Relaxed structures from a DFT study of Sb substituting for Si at the coincidence interface of Si-terminated NiSi2(111) with Ta-terminated WC-type TaN(0001)

They can include metastable forms and reference structures, such as a clean host or a free molecule. Learned potentials proposed many of the starting structures, and made any amorphous part.

A slab (N36Ni35SbSi69Ta48), relaxed in r2SCAN with the first 45 atoms held:
189
Lattice="9.52 3.2978 0 -7.616 6.5957 0 0 0 37.73" pbc="T T F"
N -1.901 5.497 13.609
N 4.792 1.668 13.718
N -0.963 2.733 13.705
N 0.956 4.913 13.718
N -4.764 6.067 13.705
N 5.685 6.612 13.718
N 0.023 7.691 13.705
N 0.003 0 13.788
N 1.926 2.192 13.76
N 6.664 3.868 13.76
N 3.811 4.398 13.818
N 2.843 7.133 13.76
Ta -2.244 3.912 15.079
Ta -0.357 5.992 15.079
Ta -3.102 6.586 15.079
Ta 6.405 2.235 15.177
Ta 0.641 3.232 15.177
Ta 4.386 7.726 15.177
Ta -1.255 1.158 15.26
Ta 3.573 2.709 15.299
Ta 5.392 5.036 15.299
Ta 2.468 5.448 15.299
Ta -5.982 7.107 15.26
Ta 1.534 8.226 15.26
Si 0.003 0 17.331
Si 5.538 3.339 17.341
Si 2.03 3.431 17.341
Si 3.864 6.423 17.341
Si -1.952 3.1 17.37
Si -3.952 6.74 17.37
Si 0.2 6.652 17.37
Ni -1.901 5.497 17.716
Ni 0.037 2.179 18.001
Ni -5.744 5.477 18.001
Ni 0.003 8.835 18.001
Ni 3.757 2.242 18.319
Ni 5.705 5.429 18.319
Ni 1.97 5.522 18.319
Si -3.797 4.417 18.76
Si -0.018 4.395 18.76
Si -1.888 7.679 18.76
Si 1.878 1.1 18.882
Si 7.633 4.373 18.882
Si 1.921 7.72 18.882
Si 3.811 4.398 19.055
Ta 1.588 0.552 6.509
Ta -1.267 1.099 6.509
Ta 6.349 2.201 6.506
Ta 3.493 2.751 6.511
Ta 0.638 3.298 6.506
Ta -2.22 3.847 6.499
Ta -5.076 4.398 6.506
Ta 5.396 4.947 6.511
Ta 2.543 5.497 6.511
Ta -0.313 6.048 6.499
Ta -3.172 6.599 6.499
Ta 1.59 8.246 6.509
N 0.003 0.001 7.983
N 4.762 1.654 7.977
N 1.908 2.2 7.982
N -0.948 2.747 7.976
N 6.666 3.85 7.982
N 3.811 4.398 7.985
N 0.958 4.946 7.977
N -1.901 5.498 7.967
N -4.76 6.048 7.976
N 5.711 6.595 7.977
N 2.858 7.145 7.982
N 0.004 7.698 7.976
Ta 1.588 0.551 9.402
Ta -1.267 1.099 9.402
Ta 6.35 2.202 9.396
Ta 3.494 2.751 9.406
Ta 0.639 3.297 9.396
Ta -2.22 3.847 9.383
Ta -5.077 4.398 9.396
Ta 5.395 4.947 9.406
Ta 2.543 5.496 9.406
Ta -0.312 6.047 9.383
Ta -3.172 6.599 9.383
Ta 1.59 8.246 9.402
N 4.764 1.66 10.844
N -0.948 2.742 10.842
N 0.962 4.942 10.844
N -1.901 5.498 10.819
N -4.764 6.049 10.842
N 5.706 6.593 10.844
N 0.008 7.701 10.842
N 0.003 0.001 10.861
N 1.912 2.198 10.858
N 6.666 3.854 10.858
N 3.811 4.398 10.869
N 2.855 7.143 10.858
Ta 1.588 0.554 12.315
Ta 6.357 2.21 12.295
Ta 3.499 2.755 12.328
Ta 0.643 3.287 12.295
Ta -2.226 3.841 12.256
Ta 8.251 4.394 12.315
Ta 5.39 4.95 12.328
Ta 2.543 5.49 12.327
Ta -0.305 6.044 12.256
Ta -3.173 6.607 12.256
Ta 4.433 7.697 12.295
Ta 1.593 8.245 12.315
Si -1.9 5.498 20.215
Si 0.003 2.196 20.357
Si -5.709 5.499 20.358
Si 0.007 8.795 20.358
Si 3.803 2.221 20.546
Si 1.931 5.493 20.546
Si 5.7 5.478 20.546
Ni -3.796 4.439 21.148
Ni -0.036 4.382 21.149
Ni -1.868 7.668 21.149
Ni 1.875 1.079 21.219
Ni 7.653 4.379 21.218
Ni 1.907 7.733 21.22
Ni 3.811 4.396 21.388
Si 0.003 0 22.034
Si -1.916 3.3 21.967
Si 1.873 3.287 21.997
Si 5.742 3.273 21.997
Si -3.794 6.607 21.967
Si 0.009 6.58 21.968
Si 3.821 6.629 21.997
Si 1.896 1.087 23.549
Si -3.798 4.422 23.504
Si -0.019 4.391 23.504
Si 7.64 4.393 23.547
Si -1.881 7.679 23.506
Si 3.813 4.397 23.644
Si 1.905 7.714 23.551
Ni -1.917 3.298 24.309
Ni 1.874 3.289 24.327
Ni 5.742 3.277 24.327
Ni -3.796 6.61 24.309
Ni 0.012 6.581 24.309
Ni 3.82 6.627 24.326
Ni 0.004 0.002 24.371
Si -0.018 2.201 25.122
Si 3.807 2.204 25.099
Si -5.698 5.513 25.121
Si -1.902 5.498 25.096
Si 1.91 5.497 25.099
Si 5.713 5.493 25.101
Si 0.011 8.778 25.121
Si -1.906 3.3 26.648
Si -3.803 6.597 26.649
Si 0.002 6.588 26.648
Si -0.001 0.005 26.685
Si 1.891 3.297 26.663
Si 5.726 3.289 26.663
Si 3.819 6.609 26.662
Ni 3.807 2.202 27.421
Ni -5.702 5.504 27.444
Ni -1.902 5.496 27.427
Ni 1.911 5.5 27.423
Ni 5.717 5.493 27.429
Ni 0.007 8.781 27.445
Ni -0.011 2.205 27.453
Si 1.902 1.107 28.225
Si -3.8 4.395 28.225
Si 0 4.402 28.224
Si 3.811 4.397 28.216
Si 7.614 4.392 28.23
Si -1.907 7.692 28.22
Si 1.913 7.694 28.222
Si -0.008 2.202 29.827
Si 3.81 2.194 29.789
Si -5.708 5.502 29.803
Si -1.9 5.485 29.812
Si 1.916 5.494 29.792
Si 5.725 5.496 29.814
Si 0.002 8.779 29.803
Ni 1.907 1.105 30.507
Ni -3.831 4.409 30.496
Ni 0.034 4.416 30.495
Ni 3.816 4.39 30.498
Ni 7.617 4.356 30.501
Ni -1.909 7.689 30.501
Ni 1.912 7.69 30.5
Si 1.919 3.304 31.213
Si 5.71 3.281 31.211
Si -7.607 6.587 31.217
Si -3.815 6.6 31.219
Si 0.005 6.602 31.216
Si 3.81 6.59 31.21
Sb -1.898 3.295 31.799
